DFT results

crystal	method	theoretical band gap of MoSi2N4 [eV]	theoretical band gap of CH [eV]
bilayer with CH on top of MoSi2N4	HSE06 with r2SCAN's spin-orbit shift	2.40	4.32